DFT results

Ti2La2O7 [C2/m, No. 12] by r²SCAN shifted to the HSE06 gap => refractive index n for 589 nm light polarised at 31° to the c axis 1.92, RI at 589 nm (along b) 1.96, n (λ = 589 nm, E at 43° to a) 1.97
TcK5O4Cl2 [Amm2, No. 38] by r²SCAN shifted to the HSE06 gap => real part of the refractive index for E ∥ a at 589 nm 1.69, RI at 589 nm (along b) 1.68, refractive index for 589 nm light polarised parallel to the c-axis 1.74
BiCa2BaNa3Sb2 [Amm2, No. 38] by r²SCAN+rVV10 shifted to the HSE06 gap => real part of the refractive index for E ∥ a at 589 nm 3.89, RI at 589 nm (along b) 4.29, refractive index for 589 nm light polarised parallel to the c-axis 4.10
Re3CsSe4Br2 [P2_1/c, No. 14] by r²SCAN+rVV10 shifted to the HSE06 gap => RI at 589 nm (along b) 2.90, refractive index n for 589 nm light polarised almost normal to the a–b plane 2.95, n (λ = 589 nm, E at 8° to a) 3.21
orthorhombic NdBO3 by r²SCAN shifted to the HSE06 gap => real part of the refractive index for E ∥ a at 589 nm 1.81, RI at 589 nm (along b) 1.89, refractive index for 589 nm light polarised parallel to the c-axis 1.89; vs expt.: refractive index = 1.903 (at 589 nm, greatest principal value)
GdCl2 [R3m] by r²SCAN+rVV10 shifted to the HSE06 gap => ordinary-ray index of refraction at a wavelength of 589 nm 3.07, refractive index for 589 nm light polarised parallel to the c-axis 2.03
LiBr7 [P-1, No. 2] by r²SCAN+rVV10 shifted to the HSE06 gap => refractive index at 589 nm normal to the ac plane 1.68, refractive index n for 589 nm light polarised at 48° to the c axis 3.10, n (λ = 589 nm, E at 37° to a) 3.53
ivsite (Na3HS2O8) by r²SCAN shifted to the HSE06 gap => refractive index n for 589 nm light polarised at 47° to the c axis 1.49, n (λ = 589 nm, E at 28° to a) 1.50, RI at 589 nm (along b) 1.50; vs expt.: refractive index = 1.459 (at 589 nm, least principal value)
BiSnSbO6 [P-31c] by r²SCAN shifted to the HSE06 gap => ordinary-ray index of refraction at a wavelength of 589 nm 2.17, refractive index for 589 nm light polarised parallel to the c-axis 2.15
WCaSr2O6 [C2/m, No. 12] by r²SCAN shifted to the HSE06 gap => RI at 589 nm (along b) 2.05, n (λ = 589 nm, E at 13° to a) 2.06, refractive index n for 589 nm light polarised at 48° to the c axis 2.07
CoLa7Cl12 [R-3, No. 148] by r²SCAN+rVV10 shifted to the HSE06 gap => ordinary-ray index of refraction at a wavelength of 589 nm 2.07, refractive index for 589 nm light polarised parallel to the c-axis 1.96
GaInZnSeS3 [P1, No. 1] by r²SCAN shifted to the HSE06 gap => n (λ = 589 nm, E at 33° to a) 2.51, refractive index n for 589 nm light polarised at 44° to the c axis 2.51, real part of the refractive index at 589 nm with the electric field 37° off the b axis 2.54
MoK3F7 [Cm, No. 8] by r²SCAN+U shifted to the HSE06 gap => refractive index n for 589 nm light polarised at 18° to the c axis 1.49, RI at 589 nm (along b) 1.49, n (λ = 589 nm, E at 52° to a) 1.50
BaBSe3 [P2_1/c, No. 14] by r²SCAN+rVV10 shifted to the HSE06 gap => refractive index n for 589 nm light polarised almost normal to the a–b plane 2.48, n (λ = 589 nm, E at 4° to a) 2.61, RI at 589 nm (along b) 3.75
TaU2S6 [P2_1/c, No. 14] by r²SCAN shifted to the HSE06 gap => RI at 589 nm (along b) 2.99, refractive index n for 589 nm light polarised almost normal to the a–b plane 3.08, n (λ = 589 nm, E at 5° to a) 3.09
MgCoFe2Ti3(PO4)6 [P1] by r²SCAN+U shifted to the HSE06 gap => real part of the refractive index at 589 nm with the electric field 33° off the b axis 1.63, n (λ = 589 nm, E at 48° to a) 1.76, refractive index n for 589 nm light polarised at 57° to the c axis 1.78
KBiI3O10H [P-1, No. 2] by r²SCAN shifted to the HSE06 gap with spin–orbit coupling => n (λ = 589 nm, E at 33° to a) 2.00, refractive index n for 589 nm light polarised at 29° to the c axis 2.12, real part of the refractive index at 589 nm with the electric field 13° off the b axis 2.18
Rb2MnP2S6 [P21/c] by r²SCAN+rVV10 shifted to the HSE06 gap => refractive index n for 589 nm light polarised almost normal to the a–b plane 2.05, RI at 589 nm (along b) 2.12, n (λ = 589 nm, E at 9° to a) 2.27
Pb2Cs3Br7 [I4/mmm, No. 139] by r²SCAN+rVV10 shifted to the HSE06 gap => ordinary-ray index of refraction at a wavelength of 589 nm 2.14, refractive index for 589 nm light polarised parallel to the c-axis 2.03
C7H12AgN5S3 [P-1, No. 2] by r²SCAN+rVV10 shifted to the HSE06 gap => n (λ = 589 nm, E at 30° to a) 1.84, refractive index n for 589 nm light polarised at 33° to the c axis 1.98, real part of the refractive index at 589 nm with the electric field 36° off the b axis 2.03
C25H30Cl2FeN6O8 [P1, No. 1] by r²SCAN+rVV10 shifted to the HSE06 gap => n (λ = 589 nm, E at 12° to a) 1.69, real part of the refractive index at 589 nm with the electric field 5° off the b axis 1.78, refractive index n for 589 nm light polarised almost normal to the a–b plane 1.81
Cs2NiPu3O12 [R-3m] by r²SCAN shifted to the HSE06 gap => ordinary-ray index of refraction at a wavelength of 589 nm 2.65, refractive index for 589 nm light polarised parallel to the c-axis 2.43
Ti3O5 [P1, No. 1] by r²SCAN+U shifted to the HSE06 gap => refractive index n for 589 nm light polarised at 6° to the c axis 1.65, refractive index n for 589 nm light polarised nearly perpendicular to (010) 2.13, n (λ = 589 nm, E at 9° to a) 2.15
RbAuCl2 [R-3m] by r²SCAN shifted to the HSE06 gap with spin–orbit coupling => ordinary-ray index of refraction at a wavelength of 589 nm 1.54, refractive index for 589 nm light polarised parallel to the c-axis 1.71
OsFeRaO6 [P312, No. 149] by r²SCAN+U shifted to the HSE06 gap => ordinary-ray index of refraction at a wavelength of 589 nm 2.50, refractive index for 589 nm light polarised parallel to the c-axis 2.62
Ga2HgLi2Cl6 [P-1, No. 2] by r²SCAN+rVV10 shifted to the HSE06 gap => n (λ = 589 nm, E at 34° to a) 1.81, real part of the refractive index at 589 nm with the electric field 58° off the b axis 1.84, refractive index n for 589 nm light polarised at 33° to the c axis 1.88
CoLi2Cl4 [P2/m, No. 10] by r²SCAN+U shifted to the HSE06 gap => refractive index n for 589 nm light polarised at 52° to the c axis 1.77, n (λ = 589 nm, E at 32° to a) 1.78, RI at 589 nm (along b) 1.80
Co2BaCs2O6 [C2/m, No. 12] by r²SCAN+U shifted to the HSE06 gap => refractive index at 589 nm normal to the ab plane 1.63, RI at 589 nm (along b) 2.03, real part of the refractive index for E ∥ a at 589 nm 2.23
CsCuTc2O8 [P-3] by r²SCAN shifted to the HSE06 gap => ordinary-ray index of refraction at a wavelength of 589 nm 3.58, refractive index for 589 nm light polarised parallel to the c-axis 2.83
C10H22N2O [C2/c, No. 15] by r²SCAN+rVV10 shifted to the HSE06 gap => n (λ = 589 nm, E at 15° to a) 1.61, RI at 589 nm (along b) 1.62, refractive index n for 589 nm light polarised at 16° to the c axis 1.62
In2Au2SeS3 [C2, No. 5] by r²SCAN+rVV10 shifted to the HSE06 gap => n (λ = 589 nm, E at 16° to a) 2.94, RI at 589 nm (along b) 3.25, refractive index n for 589 nm light polarised at 41° to the c axis 3.56
Ba2La2CoTe2O12 [R-3] by r²SCAN+U shifted to the HSE06 gap => ordinary-ray index of refraction at a wavelength of 589 nm 2.06, refractive index for 589 nm light polarised parallel to the c-axis 2.01